thermal Mo ALD recipe on Mo(111) with the acetylacetonate MoO2(C5H7O2)2 dosed first and Al(CH3)3 second, doses: 10 Pa for 2 s then 100 Pa for 10 s, with 5 s purges, acac: acetylacetonate
functional: a mean-field microkinetic model on RPBE//rev-vdW-DF2 (worse than guessing on published processes)
remark: this model missed its lab check; the precursor already loosens a ligand as it lands; the model has no sink for the precursor's carbon, so any that stays limits growth; no growth of Mo, with solid C favoured; that may be false, as this functional puts deposition too far uphill; not yet steady
net Mo growth per cycle (400 °C): 0.00 atoms/nm²

thermal MoSi2 ALD on Si-terminated hexagonal MoSi2(10-11) using a MoCl5/SiH3CH3 pulse sequence, doses: 10 Pa for 2 s then 100 Pa for 10 s, with 5 s purges
functional: a mean-field microkinetic model on r2SCAN+rVV10//rev-vdW-DF2 (worse than guessing on published processes)
remark: this model missed its lab check; some by-products' volatility is assumed; saturation is unsure, as dense layers rebuild the surface; no growth of MoSi2, with solid C favoured; that may be false, as this functional puts deposition too far uphill
net Mo growth per cycle (100 °C): 0.00 atoms/nm²
net Si growth per cycle (100 °C): 0.00 atoms/nm²